Within r2SCAN, As1 S1 Tm1 [Pnma, no. 62] (remark: without LO-TO splitting) is found to have an ω_max(Γ) of 275 cm-1.
BiFeSe [Pbca] was studied in r2SCAN (remark: without LO-TO splitting), where its ω_max(Γ) equals 202 cm-1.
Within r2SCAN, Ba4Zr3O10 [I4/mmm] (remark: without LO-TO splitting) is found to have an ω_max(Γ) of 697 cm-1.
Within r2SCAN, O7 Sr3 Zr2 [I4/mmm, no. 139] (remark: has imaginary modes; without LO-TO splitting) is found to have an ω_max(Γ) of 724 cm-1.
BaCaMnTe3 [Pnma] was studied in r2SCAN+rVV10 (remark: without LO-TO splitting), where its ω_max(Γ) equals 224 cm-1.
O12 Sc2 W3 [Pbcn, no. 60] was studied in r2SCAN (remark: without LO-TO splitting), where its ω_max(Γ) equals 1031 cm-1.
Pb3Zn3V2TeO14 [P321] was studied in r2SCAN (remark: without LO-TO splitting), where its ω_max(Γ) equals 865 cm-1.
LaGaO2S [P4mm] was studied in r2SCAN (remark: has imaginary modes; without LO-TO splitting), where its ω_max(Γ) equals 477 cm-1.
Mg4 N4 Ti1 [P1̄, no. 2] was studied in r2SCAN (remark: without LO-TO splitting), where its ω_max(Γ) equals 788 cm-1.
Ba2 Ca1 O15 Sr2 Ti5 [Pm, no. 6] was studied in r2SCAN (remark: without LO-TO splitting), where its ω_max(Γ) equals 813 cm-1.
Within r2SCAN, Ag2 Ba1 O7 Ta2 [I4/mmm, no. 139] (remark: without LO-TO splitting) is found to have an ω_max(Γ) of 765 cm-1.
Within r2SCAN, O3 Sn1 Sr1 [Imma, no. 74] (remark: without LO-TO splitting) is found to have an ω_max(Γ) of 764 cm-1.
Within PBEsol+U, Al1 O4 Ru1 [P2₁/c, no. 14] (remark: without LO-TO splitting) is found to have an ω_max(Γ) of 786 cm-1.
Within r2SCAN, α-SrCN₂ [Pnma, no. 62] (remark: without LO-TO splitting) is found to have an ω_max(Γ) of 2059 cm-1.
cubic ZrOS was studied in r2SCAN (remark: without LO-TO splitting), where its ω_max(Γ) equals 579 cm-1.
Ca1 F6 Sr2 [Immm, no. 71] was studied in r2SCAN (remark: without LO-TO splitting), where its ω_max(Γ) equals 352 cm-1.